First-principles data

formula; symmetry; case; functional; remark; result
β-lithium orthotantalate; -; Ru-on-Ta substitution, on 1 of 4 sublattice sites; r²SCAN+D3(BJ)-ATM; -; total spin moment per cell 3 μ_B
SrCaMgP2; Cmc21; -; HSE06; -; calculated Eg 1.84 eV
CaPb4S5; Immm, No. 71; (0 1 0) face, 8.8-Å-thick slab; HSEsol; -; calculated Eg 1.64 eV
WMoRh2; I4/mmm, No. 139; neutral Mo-on-W antisite, 32-atom simulation cell, with respect to the elemental phases; r²SCAN+rVV10; doubtful: it includes the strain energy of another functional's geometry; defect formation enthalpy ΔHf -0.03 eV
CoPt4Cu5; P-1, No. 2; (0 0 1) face, 11.3-Å-thick slab; r²SCAN; -; γ_surf 1.93 J/m2
MgZr4Zn; P4/mmm, No. 123; -; GGA-PBEsol; -; ΔHf -0.09 eV per atom
BeMg2TeSeS; Cm; -; HSE06; -; "avg. distance from Te to its 4 NNs 2.600 Å; avg. distance from S to its 4 NNs 2.403 Å"
Sc2Ir3Rh3B4; P2/m, No. 10; Pd-on-Rh substitution (site 1 of 3), on 1 of 6 sublattice sites; r²SCAN+SOC; -; D(E) averaged from about 0.4 eV below to about 0.4 eV above EF 0.361 states/eV per atom
monoclinic Ga2S3; Cc; Pb substituting for Ga (site 2 of 2), 1 in 12; PET-OMat-S+D3(BJ) (machine-learned potential); -; ΔE_sub 2.08 eV
Ta4Pt2CoNiCu4Al4; I-42m, No. 121; -; LDA; -; D(E) averaged from about 0.4 eV below to about 0.4 eV above EF 0.435 states/eV per atom
Bi2InSe4I; C2/m, No. 12; neutral Kr interstitial, 24-atom simulation cell, with respect to the elemental phases; r²SCAN; -; defect formation enthalpy ΔHf 2.03 eV
VPd3; Pm-3m; Pb substituting for V, 12.5% Pb; GGA-PBEsol; not the ground state; "D(E) averaged from about 0.4 eV below to about 0.4 eV above EF 0.938 states/eV per atom; spin polarization near EF 66.41 %; total spin moment per cell 7.968 μ_B; maximum local spin moment 1.515 μ_B"